DFT (r2SCAN) gives substitutional Cu on Si sites at the (112)[11̄0] symmetric tilt grain boundary of C11b-MoSi₂ (solute swapped for a Si atom 1.1 Å from the plane of the boundary, one per 0.82 nm² of boundary area) (remark: not checked against measurements) a solute binding energy relative to a substitutional site in bulk MoSi₂, negative if bound of -0.68 eV.